Calculated properties

As solute atom at the [1-10]-axis Σ3 symmetric tilt CSL boundary on the (111) plane of bcc Mo, one solute atom per 0.69 nm² by PBEsol (remark: the same calculation in r2SCAN missed its lab check) -> segregation energy from a substitutional site in bulk Mo (negative if bound) (most stable site) -1.09 eV
hydroxylated α-Al2O3(0001) surface with 15.3 bridging OH groups per nm², ordered monolayer of the aminosilane C15H36N2Si (O-H* + R-SiMe2(NMe2) → O-SiMe2R* + HNMe2, R = 11-aminoundecyl), 3.41 molecules per nm², 2 per cell by r2SCAN+rVV10 on rev-vdW-DF2 geometries (remark: this kind of calculation missed its lab check; such changes were mostly too negative) -> change in work function on coating (the step in the vacuum level, with no band bending) 0.67 eV
O vacancy near the amorphous Hf0.5Zr0.5O2/amorphous SiO2 interface, 2.7 Å into the amorphous Hf0.5Zr0.5O2 from interface 1, total charge +1, reaction: H in the O vacancy → the vacancy + H on a nearby anion by HSE06 + transition-state theory with a kT/h prefactor (remark: one path at one site in one model; not checked against measurements) -> log10 of the zero-point-corrected forward rate per second (at 125 °C) -25.9, log10 of the zero-point-corrected forward rate per second (at 400 °C) -9.8, log10 of the zero-point-corrected reverse rate per second (at 125 °C) 10.1, log10 of the zero-point-corrected reverse rate per second (at 400 °C) 11.5
non-crystalline In-Zn oxide of metal composition In:Zn = 1:3, Zn atom (bonded to 4 O; 3.52 Å from the defect) at interstitial H (charge -1; as H on metal; nearest metals Zn at 1.6 Å, Zn at 1.7 Å, In at 3.0 Å, Zn at 3.0 Å and In at 3.1 Å) by LAK on r2SCAN geometries (remark: such values missed their lab check; a learned potential made the glass; the structure isn't a minimum in HSE06; usually not the lowest form at this charge; the sign means little, as η is near 1) -> quadrupole coupling C_Q of ⁶⁷Zn -25.6 MHz
pristine ruthenium (0001) substrate, surface Ru atom (bonded to 9 Ru, and to O of the adsorbate; level with the adsorbate-free surface's top heavy atom; one of 2 alike) beside intact adsorbed Si(nPr)(OMe)3, coverage 0.63 per nm² by r2SCAN on r2SCAN+rVV10 geometries -> Bader charge of Ru (ground state) 0.10 e, Bader charge of Ru (with the core hole, counting its charge) -0.18 e
zinc-blende InP in F-43m, P on In's site, charge +1, spin 1/2, about C3v symmetry, nucleus: P with 3 In at 2.56 to 2.57 Å and 1 P at 2.61 Å, with the most spin by PBEsol on HSE06 geometries (remark: its structure isn't quite that of the measured centre; the isotropic part lacks core polarization; in a test radical the isotropic part was over 25% off the all-electron value) -> isotropic ³¹P hyperfine coupling a 584 MHz, axial ³¹P hyperfine coupling b (A∥ = a + 2b) 83.4 MHz
ordered Hf0.5Zr0.5O2 in Pc, defect pair of a C-on-O substitution and a Si-on-Hf substitution, polar orthorhombic phase, Hf and Zr in alternate (001) planes, charge -2, at a 4-fold site of O, C1 symmetry, local vibrational mode: the 3rd highest of 3 by r2SCAN (remark: its lab check passed, but had no case like this; the structure may be metastable in r2SCAN; may lie within the host's longitudinal optical band) -> harmonic wavenumber 798 cm-1, harmonic wavenumber (³⁰Si in place of ²⁸Si at the defect's Si) 793 cm-1, harmonic wavenumber (¹³C in place of ¹²C at the defect's C) 795 cm-1
(101) surface of α-cristobalite SiO2 with 4.9 Q³ silanols/nm², band of the symmetric C-H stretch of CH3 bonded to N (6 modes per cell) at the reacting site before the step O-Mo(NMe2)3* → O-MoH(NMe2)2* + MeN=CH2 (earlier: Mo(NMe2)4 binds at O-H and loses NMe2 as HNMe2), 1.6 nm² cell by rev-vdW-DF2 -> mean length of the stretching bonds 1.108 Å
P-doped InGaZnO4 (R3m, 11.1% of In sites substituted, 1.4×10²¹ cm⁻³), crystal with Ga and Zn in separate layers, periodic array of neutral dopants, at the undoped r2SCAN lattice, site symmetry m, no spin-orbit coupling by TASK on r2SCAN geometries (remark: not checked against measurements; another form is close in energy, and other methods may prefer it) -> calculated mean energy of the impurity band in the gap (above the valence band edge) 1.27 eV, calculated bottom of the impurity band in the gap (above the valence band edge) 1.11 eV, calculated top of the impurity band in the gap (above the valence band edge) 1.32 eV, filling of the impurity band in the gap 100 %, share on P of the impurity band in the gap 35 %, share on P's neighbors of the impurity band in the gap 52 %
non-crystalline In-Ga oxide of metal composition In:Ga = 1:2, O atom (bonded to 2 In and 2 Ga; to 1 In and 2 Ga without the defect; 2.87 Å from the defect) at interstitial H (charge -1; as a hydroxyl; nearest metals Ga at 2.3 Å, In at 2.5 Å, In at 2.5 Å, In at 2.8 Å and Ga at 3.1 Å) by r2SCAN (remark: not checked against measurements; a learned potential made the glass; metals trap two of the electrons, and in HSE06 such forms are almost never as stable as charge +1; includes a lasting rearrangement of the glass; without the cell's charged background, about 0.2 eV higher per unit of positive charge; with the core hole its sign may differ) -> initial-state O 1s binding-energy shift (relative to its element's mean in the defect-free film) -0.20 eV, initial-state O 1s binding-energy shift (relative to the same atom without the defect) -0.02 eV
intact Si–O bond near the interface between Si4O5N2 and Si(001), 1.4 Å into the amorphous Si4O5N2 from interface 1, total charge 0, reaction: among the atoms of Si-O + HF, a step that breaks F-H and forms Si-F and O-H by HSE06 (remark: one path at one site in one model; a more direct path may be much lower; not checked against measurements) -> forward barrier 1.82 eV, reverse barrier 1.23 eV
diamond-cubic Ge in Fd-3m, N on Ge's site next to a vacancy of Ge, at the measured lattice, charge 0, spin 1/2, about Cs symmetry, nucleus: Ge with 4 Ge at 2.44 to 2.47 Å, 4.17 Å from the atom with the most spin, mean of 2 alike by r2SCAN on HSE06 geometries (remark: probably depends on the cell's size; sensitive to the k-mesh; rough, as it's sensitive to the k-mesh; the isotropic part lacks core polarization) -> isotropic ⁷³Ge hyperfine coupling a -8.01 MHz, axial ⁷³Ge hyperfine coupling b (A∥ = a + 2b) -2.41 MHz
otherwise clean GaP(110) surface, reaction CH3* → CH2* + H* (decomposition of an adsorbed fragment; the group's H moves to a surface P atom that is three or more bonds from its site, and its C atom bonds to a surface Ga atom that is two bonds from its site) at two bonded surface atoms (Ga-CH3 and P-H), 1.25 nm² cell by r2SCAN+rVV10 (remark: charges from the smooth valence density) -> Bader charge of the reacting Ga atom at the transition state 0.83 e, Bader charge of the reacting P atom at the transition state -0.60 e, Bader charge of the reacting C atom at the transition state -0.58 e, Bader charge of the reacting H atom at the transition state 0.04 e
ZrC in Fm-3m, interstitial F (F_i) diffusion, at rest F takes a site of C and pushes that atom out by r2SCAN + harmonic transition-state theory (remark: not checked against measurements; most of the impurity would be trapped at vacancies, so a measured diffusivity would be lower; reaching this path from the most stable site may cost more) -> log10 of the diffusivity in m²/s (100 °C) -51.4, log10 of the diffusivity in m²/s (400 °C) -31.9, log10 of the diffusivity in m²/s (800 °C) -22.9, activation energy of diffusion (Arrhenius slope at 400 °C) 3.23 eV, log10 of the diffusion prefactor D0 in m²/s (400 °C) -7.7
gaseous AlCl3(PMe3), name: trichloro(trimethylphosphine)aluminium by binary-encounter-Bethe (BEB) theory on G0W0 levels//ωB97X-D3(BJ) (remark: not checked against measurements) -> electron-impact ionization rate coefficient (Maxwellian electrons, kT = 2 eV) 5.3e-16 m³/s, electron-impact ionization rate coefficient (Maxwellian electrons, kT = 3 eV) 4.9e-15 m³/s, electron-impact ionization rate coefficient (Maxwellian electrons, kT = 5 eV) 3.5e-14 m³/s, electron-impact ionization rate coefficient (Maxwellian electrons, kT = 10 eV) 1.8e-13 m³/s
OH-terminated 4H-SiC(0001) (one OH per surface Si atom), band of the O-H stretch of hydrogen-bonded OH bonded to Hf and Si (one mode per cell) at the reacting site after the step O-H* + HfCl4 → O-HfCl3* + HCl, 1.0 nm² cell by rev-vdW-DF2 (remark: not checked against measurements; an idealized termination; the product may have lower forms) -> infrared intensity (per cell, field normal to the surface) 13 km/mol
perovskite cell of 8 BaTiO3 units with co-substitution of 2 Ba by Na and 2 Ti by Ta, one quasi-random cell, stress-free, space group Cm, pseudocubic axes a ≤ b ≤ c, single domain at 0 K and fixed strain by LDA (remark: the same calculation in r2SCAN+rVV10 missed its lab check; the cell is polar, so this may be a frozen ferroelectric's response) -> lowest principal static permittivity 43.4, middle principal static permittivity 80.0, highest principal static permittivity 133
the gas-phase abstraction Ru(EtCp)(dmpd) + F → Ru(CH3C(CH2)CHC(CH2)CH2)(EtCp) + HF, dmpd: 2,4-dimethylpentadienyl by transition-state theory with Eckart tunneling on ωB97M-V//ωB97X-D3(BJ) (remark: not checked against measurements; in ωB97M-V at 300 °C it's limited by collisions, so only an upper bound; overstated, as the saddle lies below the reactants) -> log10 of the rate constant in cm³ molecule⁻¹ s⁻¹ (100 °C, high-pressure limit) -9.3, log10 of the rate constant in cm³ molecule⁻¹ s⁻¹ (200 °C, high-pressure limit) -9.2, log10 of the rate constant in cm³ molecule⁻¹ s⁻¹ (300 °C, high-pressure limit) -9.2, log10 of the rate constant in cm³ molecule⁻¹ s⁻¹ (400 °C, high-pressure limit) -9.2
reaction Rh(acac)(CO)2(g) + 9/2 chd(g) → Rh(s) + 9/2 C6H6(g) + 4 CO(g) + 2 H2(g) + 3 CH4(g), acac: acetylacetonate, chd: 1,3-cyclohexadiene by ωB97M(2) with measured sublimation enthalpies (remark: the same calculation in ωB97M-V missed its lab check) -> reaction enthalpy at 298 K -1.24 eV
pristine cobalt (0001) substrate, C atom (bonded to H and 2 C, and to 2 Co of the surface) of intact adsorbed benzotriazole, coverage 1.19 per nm² by r2SCAN+rVV10 -> bond length C-H 1.10 Å, bond length C-C 1.44 Å, shortest bond length C-Co (to the surface) 2.19 Å, longest bond length C-Co (to the surface) 2.35 Å, height above the adsorbate-free surface's top heavy atom 1.9 Å
cubic Y2O3 in Ia-3, Ge on Y's site next to N on O's site, charge -1, spin 1/2, on the Y site with 6 O at a mean 2.28 Å, about C1 symmetry, nucleus: N with 1 Ge at 1.82 Å and 3 Y at 2.30 to 2.41 Å, part of the defect, 1.82 Å from the atom with the most spin by HSE06 (remark: this charge is never the stable one) -> principal ¹⁴N hyperfine value (smallest in size) 15.8 MHz, principal ¹⁴N hyperfine value (middle in size) 16.0 MHz, principal ¹⁴N hyperfine value (largest in size) 40.8 MHz, core-polarization part of the isotropic ¹⁴N hyperfine coupling -7.91 MHz
reaction Ir(C2H4)2(Cp)* → Ir(C2H4)(Cp)* + C2H4* on Ir(100) by rev-vdW-DF2 (remark: this method puts whole depositions too far uphill; an adsorbate's ring lies on the surface, and has nearly left its metal) -> reaction energy (each species adsorbed separately) -3.67 eV
wurtzite Al0.67Sc0.33N co-doped with Hf on 2.08% of cation sites and C on 2.08% of anion sites, stress-free, one quasi-random Al31Sc16HfCN47 cell, uniform polarization reversal through the layered hexagonal structure by HSE06 on r2SCAN+rVV10 geometries (remark: not checked against measurements) -> switching barrier 78.2 meV per formula unit
a-LaAlO3, reaction Al-O + HCl → Al-Cl + H-O of one molecule with one Al-O bond, at one 1.74 Å bond picked for a low transition state, with the attacked Al bonded to 4 O, and the leaving O to 2 Al and 1 La at angles of 114° and 139° to the bond, in the product by r2SCAN+rVV10 (remark: a learned potential made the glass; other bonds change too; the molecule falls apart with no barrier; the attacked bond doesn't fully break) -> distance from the attacked Al to the leaving O 1.86 Å, distance from the attacked Al to the molecule's Cl 2.78 Å, distance from the molecule's Cl to the transferred H 2.77 Å, distance from the leaving O to the transferred H 0.99 Å